With HSE06 on r²SCAN geometries, we obtain for a Ga atom (bonded to 4 O; 2.91 Å from the defect) at an O vacancy holding one H (charge +1; as H on metal; the missing O was bonded to 3 In and 1 Zn; nearest metals In at 2.1 Å, In at 2.2 Å, Zn at 2.2 Å, In at 2.4 Å and Ga at 2.9 Å) in amorphous 3:1:1 indium-gallium-zinc oxide (remark: such values missed their lab check; a learned potential made the glass) a ⁷¹Ga quadrupole coupling constant (C_Q) of -13.8 MHz.
Calculations on the atomic-O-covered Al/Cu-terminated η2-CuAl(001) surface (axes b < c < a) (1.23 nm² cell) with optB88-vdW//rev-vdW-DF2 (remark: not checked against measurements; the surface itself rearranges; at best metastable in rev-vdW-DF2; lies above a mixture of thinner and denser layers in rev-vdW-DF2) yield a mean reaction energy per adsorbate for forming the adlayer from O2(g), at 6.5 nm⁻² of -4.13 eV.
With ωB97X-D3(BJ), we obtain for the post-reaction complex of the gas-phase protolysis PtF6 + HCl → PtClF5 + HF (triplet) a separation of the hydrogen and fluorine atoms between which the reaction forms a bond of 0.98 angstrom and a H-F Mayer bond order (bond formed by the reaction) of 0.81.
Calculations on an O atom (bonded to 1 In and 2 Zn; 3.95 Å from the defect) at an O vacancy holding two H (charge 0; as one H on metal and a hydroxyl; the missing O was bonded to 2 In and 1 Ga; nearest metals Ga at 1.9 Å, In at 2.3 Å, In at 2.5 Å, Zn at 3.2 Å and Zn at 3.8 Å) in amorphous 5:1:6 indium-gallium-zinc oxide with HSE06 on r²SCAN geometries (remark: such values missed their lab check; a learned potential made the glass; it may ionize in a larger cell; the sign means little, as η is near 1) yield an oxygen-17 quadrupolar coupling C_Q of -4.12 MHz.
Calculations on CH3CHI adsorbed on Ru(0001) precovered with 1.3 hfac per nm² (1.59 nm² cell, hfac: hexafluoroacetylacetonate) with RPBE//rev-vdW-DF2 (remark: the same calculation in rev-vdW-DF2 missed its lab check on clean surfaces; the clean surface's cell may differ in width) yield a change in adsorbate binding energy from the clean surface (positive = weakened, negative = strengthened) of -1.75 eV.
Calculations on HfCp(NMe2)3 adsorbed on bare TiN(111), ending in Ti (coverage 0.68 per nm², intact) with r²SCAN+rVV10 (remark: partly dissociated, with a bond stretched by over 18%; may include a change of the slab's magnetic state; the slab's magnetism is unchecked; the slab's magnetism is probably much exaggerated; at best metastable, as a reacted form is lower in r2SCAN+rVV10) yield a minimum Hf-Ti distance between adsorbate Hf and surface Ti of 2.90 angstrom, a minimum N-Ti distance between adsorbate N and surface Ti of 2.25 angstrom, a minimum H-Ti distance between adsorbate H and surface Ti of 2.20 angstrom, a largest change in Hf–C bond distance upon adsorption of 2.293 angstrom and a largest C-C bond length change, adsorbed minus free molecule of 0.154 angstrom.
With r2SCAN, we obtain for rhodium interstitial in amorphous Zn2SiO4 (Fermi level at mid-gap) (remark: not checked against measurements; a learned potential made the glass) a stable charge state q of 1 e.
Calculations on an O atom (bonded to 2 Ga and 1 Zn; 2.61 Å from the defect) at an O vacancy (charge 0; the missing O was bonded to 2 Ga and 1 Zn; nearest metals Ga at 1.2 Å, Ga at 1.7 Å, Zn at 2.7 Å, Ga at 3.1 Å and Zn at 3.3 Å) in amorphous Ga-Zn oxide (Ga:Zn = 1:1) with r2SCAN (remark: such values missed their lab check; a learned potential made the glass) yield an oxygen-17 quadrupolar coupling C_Q of 4.16 MHz and a η (EFG) of 0.87.
With r²SCAN+rVV10//rev-vdW-DF2, we obtain for the reaction Ta(NH3)(Cp)* → Ta(NH2)(Cp)* + H* on N-terminated ε-TaN(10-11) (remark: the same calculation in rev-vdW-DF2 missed its lab check; the barrier may be far too high, as the path may not begin at the reactant's lowest pose) an activation energy (Ea) relative to the adsorbed reactant state of 1.02 eV.
Calculations on magnesium replacing zirconium adjacent to a vacancy on the oxygen sublattice in monoclinic ZrO2 (No. 14) (charge -1, spin 1/2, on the O site with 3 Zr at a mean 2.09 Å, about C1 symmetry, nucleus: O with 4 Zr at 2.12 to 2.27 Å, 4.95 Å from the atom with the most spin) with PBEsol on HSE06 geometries yield an isotropic ¹⁷O HFCC of -6.38 MHz, a ¹⁷O dipolar hyperfine coupling T (A∥ = a_iso + 2T) of -1.12 MHz and an integrated spin magnetization in the atom's Voronoi volume of 0.010 electrons.
With r2SCAN, we obtain for aluminum replacing scandium adjacent to fluorine replacing oxygen in cubic Sc2O3 (No. 206) (charge -1, on the Sc site with 6 O at 2.12 Å) a Q_O (Bader, single atom at r = 4.6 Å from the defect centre) of -1.38 e, a Q_O (Bader, single atom at r = 4.8 Å from the defect centre) of -1.38 e, a Q_Sc (Bader, single atom at r = 5.2 Å from the defect centre) of 1.90 e and a Q_Sc (Bader, single atom at r = 6.2 Å from the defect centre) of 2.07 e.
With HSE06 ΔSCF, we obtain for a Ga atom (bonded to 3 N at 1.92 to 1.95 Å and 1 O at 1.97 Å; 4.0 Å from the defect's centre; 0.9 Å into the GaN from the interface at the Ga face (0001) of GaN) at an O vacancy (charge +2; 2.5 Å into the amorphous HfO2 from the interface at the Ga face (0001) of GaN) in a stack of (0001) GaN capped with HfO2 (remark: atoms' shifts narrowly missed their lab check; one small model of the interface) a Ga 2p CLS vs. the same atom with the defect absent of 0.63 eV.